Calculated properties

Compound & Case & Functional & Remark & Binding energy (positive if bound) relative to interstitial H 7.3 Å into the bixbyite In2O3 (Fermi level at the VBM of bixbyite In2O3) [eV] & Binding energy (positive if bound) relative to interstitial H 7.3 Å into the bixbyite In2O3 (Fermi level at mid-gap of bixbyite In2O3) [eV] & Binding energy (positive if bound) relative to interstitial H 7.3 Å into the bixbyite In2O3 (Fermi level at the CBM of bixbyite In2O3) [eV] \\
\hline
H-decorated W_In defect in the near-interface region of a-Al$_{2}$O$_{3}$ on bixbyite In$_{2}$O$_{3}$(001) & site in bixbyite In$_{2}$O$_{3}$, depth 0.9 Å, origin at interface 1 & HSE06 hybrid DFT & one site in one model; the passivant doesn't stay bonded at the defect; its depth differs with its charge; not checked against measurements & 0.18 & 0.18 & 0.26 \\